DFT results

| Formula | System | Functional | Remark | Gibbs free energy barrier at 25 °C (largest rise from the reactants or any preceding minimum) [kJ/mol] | log10 k (Eyring, per bond, k in s⁻¹, 25 °C, 1 M etchant) |
|---|---|---|---|---|---|
| Si–O bond cleavage by aqueous H2F3⁻ in the low-k organosilicate cluster model Si(CH3)2(OH)-OSiH3 | explicit solvation by 3 further H2O, 1 mol dm⁻³ etchant, by an associative mechanism | ωB97M-V/C-PCM//B3LYP-D4 | this method missed its lab check | 78.8 | -1.0 |
| the aqueous cleavage of the Zn-S bond of Zn(OH)(H2O)2-SH (a cluster model of ZnS) by HF | 3 further explicit waters, etchant at 1 mol/L, a path on which the metal first binds the new group | ωB97M-V/SMD//B3LYP-D4 | this method missed its lab check; the metal has fewer neighbors than in many solids, so may react far more easily than its film; the metal may hold too few waters; ωB97M-V's barriers on metals are below measured ones | 66.3 | 1.2 |